DFT results

We ran PET-OMAD-S (machine-learned potential) on Ga2Ir2La (P4/nmm, tetragonal) (remark: without LO-TO splitting) and found that its ω_max(Γ) is 234 1/cm.
We ran MACE-MPA-0 (machine-learned potential) on a Fe_Co⁰ center (site 3 of 3) in Co3Fe13 (P4/mmm, tetragonal) (Fe-rich environment, 32 atoms per supercell) and found that its E_form is 0.0 eV.